Simulation summary

When SrCsAs (P4/nmm, #129) (element: Sr) is calculated with a learned potential, harmonic, on a structure that the potential relaxed and DFT didn't, the wavenumber of the lowest-lying q = 0 optical phonon computed with an ML potential (negative for an unstable mode) is 35 cm^-1, the MLIP highest zone-center phonon frequency without the non-analytical correction is 161 cm^-1, the lowest phonon frequency at cell-doubling wavevectors from a machine-learning potential (negative if imaginary) is 17 cm^-1, the imaginary soft-mode frequency from an ML potential (most negative value, 0 if none) is 0 cm^-1, the MLIP maximum phonon frequency is 179 cm^-1 and the mean phonon frequency ⟨ω⟩ (MLIP) is 92 cm^-1.
When Zn2Ir2Th (I4/mmm, #139) (element: Zn) is calculated with PBEsol, harmonic, the lowest Γ-point optical phonon frequency (PBEsol, negative if imaginary) is 64 cm^-1, the PBEsol wavenumber of the highest mode at q = 0 with no LO-TO correction is 196 cm^-1, the lowest phonon frequency at cell-doubling q-points (PBEsol, negative if imaginary) is -29 cm^-1, the PBEsol minimum phonon frequency ω_min (negative if imaginary, otherwise set to 0) is -29 cm^-1 and the PBEsol highest phonon frequency ω_max is 215 cm^-1.
We ran HSE06 with spin-orbit coupling on KNaPb2O3 (P213) and found that its fraction of the CBM spin texture along a single axis (HSE06) is 33 %, its conduction-band-edge spin splitting calculated with HSE06 is 168 meV, its energy gap Eg from the HSE06 hybrid functional with spin–orbit interaction is 1.73 eV, its fraction of the valence-band-edge spin texture along a single axis (HSE06) is 33 %, its HSE06 spin splitting at the valence band maximum is 8 meV and its HSE06 Rashba coefficient αR at the CBM is 1.26 eV Å.
We ran DFT-r2SCAN on MgSrSi (P4/nmm, #129) and found that its theoretical E_gap is 0.00 eV.
When Zr4P3Te (P63/mmc, #194) is calculated with DFT-r2SCAN, the net spin moment is 0.00 μB/atom.
When BaSmO4B (P-6m2, #187) is calculated with DFT-HSE06 (remark: 4f levels left out), the theoretical lowest direct bandgap is 5.04 eV.
When Co3LuB2 (P6/mmm, #191) is calculated with DFT-PBEsol, the crystal density is 10.05 g/cc and the DOS at EF is 0.47 per eV per atom.
When CsLiZnO2 (Cccm) (temperature: 300) is calculated with Boltzmann equation in PET-MAD, on a structure that the potential relaxed and DFT didn't, the MLIP-BTE fraction of phonon thermal conductivity arising from intermode tunneling at room temperature is 8 %, the relative weight of the four-phonon channel in the scattering of phonons that carry heat, from MLIP-based Boltzmann transport at room temperature is 26 % and the mean free path above which phonons carry half of the heat at room temperature (Boltzmann transport, machine-learned potential) is 9.1 nm.
We ran DFT-HSE06 on CaNa2SbH (P4/mmm, #123) and found that its theoretical lowest direct bandgap is 2.12 eV and its bandgap calculated with spin–orbit coupling (SOC) is 0.97 eV.
When KBF4 (Cmcm, #63) is calculated with r2SCAN+rVV10, the lowest optical phonon frequency at Γ is 13 cm^-1 and the highest phonon frequency at Γ with the non-analytical term correction is 1159 cm^-1.
When Zn2Na3Sb2Cl (R-3m, #166) is calculated with a learned potential, on a structure that the potential relaxed and DFT didn't, the V_MLIP (MLIP-relaxed geometry, not DFT-relaxed) is 25.14 Å3/atom, the formation energy from a machine-learning potential on its own relaxed structure without DFT relaxation is -0.794 eV atom⁻¹ and the MLIP energy above competing phases (MLIP-relaxed structure, no DFT relaxation) is 51 meV per atom.
When Ti2GaNaO2 (P-6m2, #187) is calculated with a learned potential, which relaxed it where DFT didn't, the average atomic volume at the MLIP-relaxed geometry is 12.42 Å3/atom, the MLFF formation energy at the MLFF-optimized geometry is -1.916 eV atom⁻¹ and the MLIP hull distance at the MLIP-optimized geometry is 53 meV per atom.
When ordered Ba0.5Sr0.5Ni2P2 (P4/mmm, #123) is calculated with DFT-r2SCAN, the heat of formation is -0.88 eV atom⁻¹.
When AgSbI4 (Cmcm, #63) is calculated with r2SCAN+rVV10, the net spin moment is 0.00 μB/atom.
When BiLi2SbS4 (C2, #5) is calculated with DFT-HSE06, the heat of formation is -0.74 eV atom⁻¹.
When TlPb2Ta3O10 (P4/mmm) is calculated with DFT-r2SCAN, the energy separation to the next band at the valence band maximum is 0.21 eV, the minimum interband spacing to the next-higher band over near-edge electron states is 0.20 eV, the minimum VB1–VB2 splitting over states near the VBM is 0.13 eV, the splitting between the spin-up and spin-down conduction band minima is 0.00 eV and the energy separation between the VBM and the opposite-spin valence band edge is 0.00 eV.